Calculations on one triplet O2 molecule in amorphous SiOCN (hydrogen content 11 at.%, cell composition Si40O40N18C10H14) (at one cell's bottleneck, in a ring of 12 Si, 5 C, 4 N and 3 O atoms, centred 1.34 Å from the nearest atom of the undisturbed glass, closest contact O to H 2.14 Å) with rev-vdW-DF2 on r2SCAN+rVV10 geometries (remark: not checked against measurements; the glass is a bond-switching model; the search can miss sites where the gas takes an electron or reacts; the barrier is only a lower bound for its path) yield an activation energy for permeation, from the gas phase to the top of the easiest path through the glass of 0.57 eV and an Ea for diffusion (highest transition state on the easiest route through the glass vs. the most stable site) of 0.87 eV.
With rev-vdW-DF2 on r2SCAN+rVV10 geometries, we obtain for one He atom in borosilicate glass with four B to 15 Si (modelled as Si30B8O72) (remark: not checked against measurements; the glass is a bond-switching model) a median permeation activation energy EP (5 cells, maximum along the most favorable pathway through the glass, measured from the free gas) of 0.27 eV and a median percolation barrier for diffusion through 5 glass cells, each measured from its deepest site of 0.30 eV.
Calculations on one Ar atom in amorphous Sc2O3 (at one cell's bottleneck, in a ring of 4 Sc and 4 O atoms, centred 1.15 Å from the nearest atom of the undisturbed glass, closest contact Ar to O 2.44 Å) with r2SCAN on r2SCAN+rVV10 geometries (remark: not checked against measurements; a learned potential made the glass; bonds of the glass change; a lower path may be missing) yield an activation energy for permeation, from the gas phase to the top of the easiest path through the glass of 4.64 eV and an Ea for diffusion (highest transition state on the easiest route through the glass vs. the most stable site) of 3.19 eV.
Calculations on one CO2 molecule in amorphous GeSe2 (at one cell's bottleneck, centred 2.13 Å from the nearest atom of the undisturbed glass, closest contact O to Se 2.97 Å) with rev-vdW-DF2 on r2SCAN+rVV10 geometries (remark: not checked against measurements; a learned potential made the glass) yield an activation energy for permeation, from the gas phase to the top of the easiest path through the glass of 0.40 eV and an Ea for diffusion (highest transition state on the easiest route through the glass vs. the most stable site) of 0.84 eV.
Calculations on one CO molecule in TiSi2O6 with an amorphous structure (at one cell's bottleneck, in a ring of 3 Ti, 4 Si and 7 O atoms, centred 1.93 Å from the nearest atom of the undisturbed glass, closest contact C to O 2.40 Å) with r2SCAN+rVV10 (remark: not checked against measurements; a learned potential made the glass) yield an activation energy for permeation, from the gas phase to the top of the easiest path through the glass of 0.75 eV, an Ea for diffusion (highest transition state on the easiest route through the glass vs. the most stable site) of 1.16 eV and a zero-point vibrational energy correction to the permeation barrier height of 0.05 eV.
With r2SCAN+rVV10, we obtain for one Kr atom in HfAl2O5 with an amorphous structure (at one cell's bottleneck, in a ring of 4 Al, 1 Hf and 5 O atoms, centred 1 Å from the nearest atom of the undisturbed glass, closest contact Kr to O 2.55 Å) (remark: not checked against measurements; a learned potential made the glass; bonds of the glass change; one of the path's saddles is unconfirmed, so the barrier may be too low; a lower path may be missing) an activation energy for permeation, from the gas phase to the top of the easiest path through the glass of 6.60 eV and a zero-point vibrational energy correction to the permeation barrier height of 0.03 eV.
With PBE0-D3(BJ) on r2SCAN+rVV10 geometries, we obtain for one Ne atom in Ga2O3 with an amorphous structure (at one cell's bottleneck, in a ring of 5 Ga and 5 O atoms, centred 1.47 Å from the nearest atom of the undisturbed glass, closest contact Ne to O 2.34 Å) (remark: not checked against measurements; a learned potential made the glass; bonds of the glass change) an activation energy for permeation, from the gas phase to the top of the easiest path through the glass of 2.15 eV and an Ea for diffusion (highest transition state on the easiest route through the glass vs. the most stable site) of 1.60 eV.
Calculations on one Ar atom in amorphous GeSe with r2SCAN on r2SCAN+rVV10 geometries (remark: not checked against measurements; a learned potential made the glass; in some cells the top is approximate, as no saddle converged, or what the saddle joins is unconfirmed, or the barrier is only a lower bound for its path, or a lower path may be missing) yield a median permeation activation energy EP (5 cells, maximum along the most favorable pathway through the glass, measured from the free gas) of 1.77 eV and a median percolation barrier for diffusion through 5 glass cells, each measured from its deepest site of 1.53 eV.
Calculations on one triplet O2 molecule in amorphous Si44O66 cell representing SiOₓ at x = 1.5 (at one cell's bottleneck, in a ring of 7 Si and 5 O atoms, centred 2.14 Å from the nearest atom of the undisturbed glass, closest contact O to O 2.55 Å) with rev-vdW-DF2 on r2SCAN+rVV10 geometries (remark: not checked against measurements; the glass is a bond-switching model; the search can miss sites where the gas takes an electron or reacts) yield an activation energy for permeation, from the gas phase to the top of the easiest path through the glass of 0.66 eV and an Ea for diffusion (highest transition state on the easiest route through the glass vs. the most stable site) of 0.92 eV.
With r2SCAN+rVV10, we obtain for one Ne atom in amorphous InGaZnO4 (at one cell's bottleneck, in a ring of 2 Ga, 2 In, 1 Zn and 5 O atoms, centred 1.46 Å from the nearest atom of the undisturbed glass, closest contact Ne to O 2.22 Å) (remark: not checked against measurements; a learned potential made the glass; bonds of the glass change; the top is approximate, as no saddle converged) an activation energy for permeation, from the gas phase to the top of the easiest path through the glass of 2.41 eV, an Ea for diffusion (highest transition state on the easiest route through the glass vs. the most stable site) of 2.13 eV and a zero-point vibrational energy correction to the permeation barrier height of 0.04 eV.
Calculations on one triplet O2 molecule in GeS2 with an amorphous structure (bottleneck geometry for a single cell: centre to nearest atom of the empty glass 2.62 Å, shortest guest–glass separation O···S 2.84 Å) with r2SCAN+rVV10 (remark: not checked against measurements; a learned potential made the glass; the search can miss sites where the gas takes an electron or reacts; the top is approximate, as no saddle converged) yield an activation energy for permeation, from the gas phase to the top of the easiest path through the glass of 0.23 eV, an Ea for diffusion (highest transition state on the easiest route through the glass vs. the most stable site) of 0.51 eV and a zero-point vibrational energy correction to the permeation barrier height of 0.03 eV.
With rev-vdW-DF2 on r2SCAN+rVV10 geometries, we obtain for one H2O molecule in Na2Si2O5 with an amorphous structure (remark: not checked against measurements; a learned potential made the glass; for the intact gas, which may also react with the glass; in some cells one of the path's saddles is unconfirmed, so the barrier may be too low, or a lower path may be missing) a median permeation activation energy EP (5 cells, maximum along the most favorable pathway through the glass, measured from the free gas) of 0.38 eV and a median percolation barrier for diffusion through 5 glass cells, each measured from its deepest site of 1.39 eV.
With PBE0-D3(BJ) on r2SCAN+rVV10 geometries, we obtain for one Cl2 molecule in Si4O5N2 with an amorphous structure (at one cell's bottleneck, in a ring of 7 Si, 3 N and 4 O atoms, centred 2.13 Å from the nearest atom of the undisturbed glass, closest contact Cl to O 2.57 Å) (remark: not checked against measurements; a learned potential made the glass; for the intact gas, which may also react with the glass) an activation energy for permeation, from the gas phase to the top of the easiest path through the glass of 4.18 eV and an Ea for diffusion (highest transition state on the easiest route through the glass vs. the most stable site) of 4.13 eV.
With rev-vdW-DF2 on r2SCAN+rVV10 geometries, we obtain for one NO molecule in amorphous As2Se3 (at one cell's bottleneck, centred 2.6 Å from the nearest atom of the undisturbed glass, closest contact N to As 2.49 Å) (remark: not checked against measurements; a learned potential made the glass; the search can miss sites where the gas takes an electron or reacts; the gas only turns or shifts at the saddle; the barrier is only a lower bound for its path) an activation energy for permeation, from the gas phase to the top of the easiest path through the glass of 0.09 eV and an Ea for diffusion (highest transition state on the easiest route through the glass vs. the most stable site) of 0.47 eV.
With r2SCAN+rVV10, we obtain for one Ar atom in Hf2Si2O5N2 with an amorphous structure (at one cell's bottleneck, in a ring of 3 Hf, 1 Si, 3 N and 1 O atoms, centred 2.22 Å from the nearest atom of the undisturbed glass, closest contact Ar to N 2.50 Å) (remark: not checked against measurements; a learned potential made the glass) an activation energy for permeation, from the gas phase to the top of the easiest path through the glass of 3.38 eV, an Ea for diffusion (highest transition state on the easiest route through the glass vs. the most stable site) of 3.22 eV and a zero-point vibrational energy correction to the permeation barrier height of 0.04 eV.
With r2SCAN on r2SCAN+rVV10 geometries, we obtain for one Ne atom in La2Si2O7 with an amorphous structure (at one cell's bottleneck, in a ring of 3 La, 2 Si and 5 O atoms, centred 1.39 Å from the nearest atom of the undisturbed glass, closest contact Ne to O 2.40 Å) (remark: not checked against measurements; a learned potential made the glass; bonds of the glass change; the energy may include a settling of the glass; the top is approximate, as no saddle converged) an activation energy for permeation, from the gas phase to the top of the easiest path through the glass of 1.67 eV and an Ea for diffusion (highest transition state on the easiest route through the glass vs. the most stable site) of 1.52 eV.
With r2SCAN on r2SCAN+rVV10 geometries, we obtain for one Ne atom in LaAlO3 with an amorphous structure (at one cell's bottleneck, in a ring of 2 Al, 2 La and 4 O atoms, centred 1.15 Å from the nearest atom of the undisturbed glass, closest contact Ne to O 2.33 Å) (remark: not checked against measurements; a learned potential made the glass; bonds of the glass change; the top is approximate, as no saddle converged) an activation energy for permeation, from the gas phase to the top of the easiest path through the glass of 1.95 eV and an Ea for diffusion (highest transition state on the easiest route through the glass vs. the most stable site) of 1.47 eV.
Calculations on one Kr atom in ZrSiO4 with an amorphous structure with PBE0-D3(BJ) on r2SCAN+rVV10 geometries (remark: not checked against measurements; a learned potential made the glass; in some cells what the saddle joins is unconfirmed) yield a median permeation activation energy EP (5 cells, maximum along the most favorable pathway through the glass, measured from the free gas) of 3.17 eV and a median percolation barrier for diffusion through 5 glass cells, each measured from its deepest site of 3.04 eV.
Calculations on one N2 molecule in amorphous Si40O70 cell representing SiOₓ at x = 1.75 (at one cell's bottleneck, in a ring of 7 Si and 6 O atoms, centred 2.38 Å from the nearest atom of the undisturbed glass, closest contact N to O 2.63 Å) with PBE0-D3(BJ) on r2SCAN+rVV10 geometries (remark: not checked against measurements; the glass is a bond-switching model) yield an activation energy for permeation, from the gas phase to the top of the easiest path through the glass of 0.54 eV and an Ea for diffusion (highest transition state on the easiest route through the glass vs. the most stable site) of 0.84 eV.
With r2SCAN on r2SCAN+rVV10 geometries, we obtain for one H2 molecule in GeO2 with an amorphous structure (at one cell's bottleneck, in a ring of 11 Ge and 11 O atoms, centred 2.15 Å from the nearest atom of the undisturbed glass, closest contact H to O 2.08 Å) (remark: not checked against measurements; a learned potential made the glass) an activation energy for permeation, from the gas phase to the top of the easiest path through the glass of 0.65 eV and an Ea for diffusion (highest transition state on the easiest route through the glass vs. the most stable site) of 0.68 eV.